- monoclinic ZrO2 (space group P21/c), zirconium-site gold, charge -2, spin 1/2, about C1 symmetry, nucleus: Zr with 7 O at 2.00 to 2.28 Å, 3.67 Å from the atom with the most spin: DD-PBE0 on HSE06 geometries (remark: not checked against measurements; the sign means little, as η is near 1) quadrupole coupling eQVzz/h of ⁹¹Zr -23.8 MHz
- HfZrO4 (space group Pc), Mg on Hf's site next to Y on Hf's site, polar orthorhombic phase, Hf and Zr in alternate (001) planes, charge 0, spin 1/2, about C1 symmetry, nucleus: Zr with 7 O at 2.05 to 2.27 Å, 2.09 Å from the atom with the most spin: PBEsol on HSE06 geometries (remark: a lower, rearranged state exists) quadrupole coupling eQVzz/h of ⁹¹Zr 26.4 MHz, net spin on the atom (in its Voronoi cell) -0.011 electrons